| Crystal | Space group | System | Method | Remark | Result |
|---|---|---|---|---|---|
| ordered MgSe₀.₅Te₀.₅ | R3̄m | under uniaxial strain of +1% in the [11̄00] direction | PET-OMat-S (machine-learned potential) | without LO-TO splitting | top optical phonon 293 cm-1 |
| BaSn₃Pd | I4mm | - | PBEsol | - | volume 26.4 Å³/atom |